r²SCAN+rVV10 gives monoclinic C11H11N3 in C2 a hole effective mass along [010] of 4.7 m_0 and a hole effective mass at 6° from the normal to the ab plane of 14 m_0.

r²SCAN+U+rVV10 predicts that orthorhombic MoMnTeO6 in P21212 has a hole effective mass along [010] of 3.4 m_0, an a-axis hole effective mass of 8.1 m_0 and a hole effective mass along the c axis of 23 m_0.

r²SCAN gives MgIn2O4 in P4122 a mh (∥ ab) of 2.8 m_0 and a hole effective mass along the c axis of 8.6 m_0.

r²SCAN+rVV10 gives C22H20N2O18U2 in P-1 a hole effective mass at 9° from the b axis of 4.2 m_0, a hole effective mass at 17° from [111] of 9.1 m_0 and a hole effective mass at 20° from [10−1] of 39 m_0.

r²SCAN gives monoclinic SmLi2SbSe4 in P2/m a mh at 18° to [001] of 0.16 m_0, a valence-band hole effective mass at an angle of 18° to the reciprocal axis a* of 0.54 m_0 and a hole effective mass along [010] of 0.83 m_0.

r²SCAN+rVV10 predicts that Ba2PI in R-3m has a mh (∥ ab) of 5.3 m_0 and a hole effective mass along the c axis of 11 m_0.

r²SCAN+rVV10 gives tetragonal SnAl2Se4 in I4/m a mh (∥ ab) of 0.65 m_0 and a hole effective mass along the c axis of 3.3 m_0.

r²SCAN+U+rVV10 predicts that rhombohedral Mn3ZnO7 in R-3 has a mh (∥ ab) of 8.7 m_0 and a hole effective mass along the c axis of 5.7 m_0.